Computed values

Compound, Space group, Case, Method, Remark, Result, measured
MoAl5, P-62m, -, MACE-MPA-0 (machine-learned potential), -, softest optical mode frequency at q = 0 (negative if unstable) 134.8 cm-1, -
Ti4NiAu intermetallic, "P4/mmm, no. 123", -, vdW-DF3-opt2, -, "near-Fermi-level density of states (DOS, window half-width ≈ 0.2 eV) 0.688 states/eV per atom", -
SrMg2InZn intermetallic, "I4mm, no. 107", -, PET-OMAD-S (machine-learned potential), -, K0 37 GPa, -
thallium tin gallium fluoride TlSnGaF6, "P3, no. 143", -, TASK, -, electron band mass 0.86 m₀, -
hafnium vanadium nitride Hf2VN3, "Immm, no. 71", -, r2SCAN, -, volume 11 Å³ per atom, -
cesium thallium barium bromide CsTlBa2Br6, "R3, no. 146", -, r2SCAN-L, -, ΔHf -2.1 eV/atom, -
NiSbAs, P21/c, on the lattice of IrSbAs, LDA, -, theoretical band-gap energy 0.0 eV, -
ordered MnCo2Al1.5In1.5, "I4/mmm, no. 139", -, HISS, doubtful, volume 16 Å³ per atom, -
Mg3Zn2O5, R-3m, at 6 GPa, rigid-ion Morse (force field), -, volume 9 Å³ per atom, -
zircon-type hafnium silicate, -, "biaxial ε∥ = +2%, (100) plane", WC, -, theoretical minimum direct band gap 5.546 eV, -
PbGeO4, "P2_1/c, no. 14", -, MACE-MPA-0 (machine-learned potential), doubtful: the cell and its end members may not have kept one structure, enthalpy of mixing ΔH_mix from the Pa-3 end members PbO2 and GeO2 17.61 meV atom⁻¹, -
NbPd2 intermetallic, "Immm, no. 71", -, LDA, without LO-TO splitting, ω_max(Γ) 207 cm-1, -
CaNiCN, "P4/nmm, no. 129", -, LDA, doubtful: it includes the strain energy of another functional's geometry, ΔHf -0.7 eV/atom, -
Sc2Ni2Sn intermetallic, "Cmmm, no. 65", -, HSE06, without LO-TO splitting, ω_max(Γ) 225 cm-1, -
Ti4AuSiC2, "P-6m2, no. 187", -, LDA, -, ΔHf -0.8 eV/atom, -
copper cadmium aluminum sulfide CuCdAlS3, "Cm, no. 8", "biaxial ε∥ = -2%, (001) plane", optB88-vdW, -, theoretical minimum direct band gap 0.830 eV, -
TaNbRuN3, Amm2, -, r2SCAN, -, theoretical band-gap energy 0.0 eV, -
NaBaSeF, "P4/nmm, no. 129", same cell size and shape as NaBaTeF, PBEsol, -, "softest optical mode frequency at q = 0 (negative if unstable) 27.67 cm-1; orientationally averaged electronic relative permittivity εr,∞ 4.136; long-wavelength refractive index n∞ averaged over polarisation directions 2.034; Δn (ne − no) -0.109", -
ordered CaCuSi0.5Ge0.5, "P-6m2, no. 187", -, MS0, -, volume 21 Å³ per atom, -
InTeS, "Cmcm, no. 63", external pressure of 3 GPa, r2SCAN, -, softest optical mode frequency at q = 0 (negative if unstable) -47.67 cm-1, -
NiCu4, I4/m, +1.2% biaxial strain in the (001) plane, AM05, -, theoretical band-gap energy 0.0 eV, "unstrained Cu0.8Ni0.2 (alloy): band gap = 0 eV (metallic, no gap)"
potassium lithium gallium fluoride K2LiGaF6, "Fm-3m, no. 225", -, r2SCAN, -, mean phonon thermal conductivity κph at a temperature of 300 K 2.491 W m-1 K-1; directionally averaged lattice thermal conductivity at 300 K without isotope scattering 2.496 W m-1 K-1, -
Lu2H2ClI3, P3m1, -, HSE06+BSE, -, n at 589 nm including e–h interaction 2.505, -
MgO (magnesium oxide), "P3m1, no. 156", same cell size and shape as ZnO, HSE06+BSE, -, n at 589 nm including e–h interaction 1.800, "unstrained MgO (periclase, Fm-3m): refractive index = 1.74 (visible light)"
ScIr2Ga intermetallic, "Fm-3m, no. 225", "biaxial ε∥ = -2%, (110) plane", PBEsol, without LO-TO splitting, ω_max(Γ) 310 cm-1, -
TiCu2Al, P63/mmc, -, LDA (VWN), -, "near-Fermi-level density of states (DOS, window half-width ≈ 0.2 eV) 0.449 states/eV per atom", -
CaCdSn2O6, Imm2, on the lattice of CaMgSn2O6, r2SCAN, -, static dielectric constant 26, -
ZnO2, Pa-3, -0.5% biaxial strain in the (110) plane, r2SCAN+D4, -, "softest optical mode frequency at q = 0 (negative if unstable) 131.5 cm-1; orientationally averaged electronic relative permittivity εr,∞ 3.790; long-wavelength refractive index n∞ averaged over polarisation directions 1.947", -
titanium molybdenum selenide TiMo2Se6, "P3m1, no. 156", -, r2SCAN+D3(BJ), -, softest optical mode frequency at q = 0 (negative if unstable) 21.37 cm-1, -
zincblende magnesium selenide, -, "+2.4% equibiaxial strain in (001), other strain components zero", WC, -, strain energy 9.606 meV atom⁻¹; average in-plane stress (tensile positive) 2.286 GPa, -
LaCuPdIn intermetallic, "R3m, no. 160", -, PET-OMat-S (machine-learned potential), -, ΔHf -0.5 eV/atom, -
hafnium vanadium platinum sulfide HfV2PtS8, "C2/m, no. 12", same cell size and shape as HfSn2PtS8, HSE06, doubtful, theoretical band-gap energy 0.7 eV, -